formula  symmetry  system  theory  remark  result  experiment
scandium tantalate  C2/c  v_{Ta}× defect, 24-atom cell  PBE  -  computed largest spacing between adjacent energy levels near the Fermi level 2.862 eV; computed energy gap between occupied and unoccupied states 0.000 eV  -
ordered AlSb₀.₇₅As₀.₂₅  P-43m  -  LDA  -  bulk modulus 60 GPa  -
In  -  (001) film, about 12 Å thick, with Ti for the outermost In  PBE  -  average nearest-neighbor distance 3.003 Å; height difference Δz between the highest and lowest atoms 8.302 Å; substituent–host nearest-neighbor distance in the film 2.907 Å  -
AgCu₃O₂  -  slab cut parallel to the (0001) plane, about 12 Å thick (on the ordered crystal's own axes), with S for the outermost O  HSEsol  -  computed lowest direct bandgap 2.217 eV  -
ZrTaC₂  P4/mmm  -  PET-OMat-S (machine-learned potential)  -  formation enthalpy -0.80 eV per atom  -
PbSnTe2  R-3m  (11-20) surface, 8.9 Å film  HSE06@PBE  -  ionization energy 4.63 eV  -
SnGe₄Si  P3m1  -  PET-OMat-S+D3(BJ) (machine-learned potential)  -  atomic volume 24.4 Å^3/atom  -
tantalum digermanide  P6₂22  (0001) slab, 11.2 Å film  PBE  -  WF 4.28 eV  -
Ga4AlSb5  R3m  (11-20) surface, 8.7 Å film  r²SCAN+D4  doubtful: it includes the strain energy of another functional's geometry  surface energy σ 0.67 J/m2  -
gallium(II) sulfide  P6₃mc  two-dimensional crystal, 1 layer  PBE0@PBE  -  conduction band minimum below the vacuum level 3.20 eV  -
ordered Sn₀.₁₂₅Si₀.₃₇₅Ge₀.₅  C2  In_{Si} defect (site 2 of 3), 1 in 12  PBEsol  -  length of lattice vector a 8.086 Å; lattice parameter b 22.87 Å; unit-cell parameter c 5.684 Å; average distance from the impurity site to the 4 nearest atoms 2.588 Å; ΔV_atom/V_atom 1.740 %  -
C11b FeAl₂  -  (100) slab, 5.9 Å film  r²SCAN+rVV10  doubtful: it includes the strain energy of another functional's geometry  surface energy σ 2.99 J/m2  -
Al₃NO₃  R-3m  Si_{N} defect, 1 in 4  PBE+D3(BJ)  -  computed energy gap between occupied and unoccupied states 0.000 eV  -
TiSiC₂  Cm  Sb_{Si} defect (site 4 of 5), 10% Sb  PBE  doubtful: the moment doesn't fit the electron count, so bands are partly filled on this k-mesh  total spin magnetic moment of the cell 0.667 μ_B; largest atomic spin magnetic moment 0.069 μ_B  -
TiPtS₄  P-3m1  Ga_{Ti} defect, 1 in 4  LDA  -  density of states within about 0.4 eV of the Fermi energy 0.195 states/eV per atom  -
Cd4SeS3  P-43m  -  r2SCAN  -  atomic volume 26.3 Å^3/atom  -
ordered Hf₀.₉Zr₀.₁  P-6m2  v_{Hf}× defect (site 5 of 5), 40-atom cell, Zr-rich  PBEsol  -  defect formation energy 2.31 eV  -
Sc3In2N5  C2/m  (100) surface, 18.4 Å film  r2SCAN  doubtful: so small a gap may close between the k-points  computed E_gap 0.02 eV  -
Zr₂AlN  P6₃/mmc  Ge_{Al} defect, 12.5% Ge  PBE  -  density of states within about 0.4 eV of the Fermi energy 0.379 states/eV per atom  -
ZrOsP  P31m  As_{P} defect (next to 6 Os and 3 Zr), 1 in 9  PBEsol  doubtful: the average over energy may be far from the value at the Fermi level itself, and can even change the other way  density of states within about 0.4 eV of the Fermi energy 0.465 states/eV per atom  -
LuIn3  Pm-3m  (111) surface, 7.8 Å film  PBEsol  -  computed E_gap 0.00 eV  bulk LuIn3 (AuCu3 type, Pm-3m): band gap = 0 eV (a metal, no gap)
NiPt  -  (110) film, about 8 Å thick ({100} on the underlying cubic axes), with Cu for the outermost Pt  PBEsol  -  WF 4.80 eV  -
Ge₂N₂O  Cmc2₁  -  HSE06@PBE  -  computed lowest direct bandgap 4.096 eV  -
Sb₂SSeI₂  P2₁/m  Se_{S}× defect, 24-atom cell, from the pure elements  PBE+D3(BJ)  -  defect formation energy 0.23 eV  -
YScAl₄N₆  Cm  Liᵢ× defect, 36-atom cell  PBEsol  -  computed largest spacing between adjacent energy levels near the Fermi level 2.368 eV; computed energy gap between occupied and unoccupied states 0.000 eV  -
LuAuGe  P63mc  (11-20) surface, 8.7 Å film  LDA  -  surface energy σ 1.61 J/m2  -
Hf₃NiSi₄  Pm  -  PET-OMat-S (machine-learned potential)  -  formation enthalpy -0.55 eV per atom  -
Na6SbBi  P-6m2  (11-20) surface, 8.0 Å film  PET-MAD-S 1.6+D3(BJ) (machine-learned potential)  -  surface energy σ 0.54 J/m2  -
β-magnesium silicide  -  (110) slab, 11.2 Å film  BLYP  -  ionization energy 3.66 eV  -
delta-AuSn  P63/mmc  neutral Au vacancy, 32-atom cell, Au-rich  r²SCAN+rVV10  doubtful: it includes the strain energy of another functional's geometry  defect formation energy 0.91 eV  -
FeB-type TiSi  Pnma  neutral Ti vacancy, 32-atom cell  PBEsol  -  density of states within about 0.4 eV of the Fermi energy 0.484 states/eV per atom  -
Mg₃Ag₁₃  P4mm  In_{Ag} defect (site 8 of 9), 1 in 26  PBEsol  -  length of lattice vector a 4.065 Å; unit-cell parameter c 16.48 Å; average distance from the impurity site to the 12 nearest atoms 2.936 Å; ΔV_atom/V_atom 1.049 %  -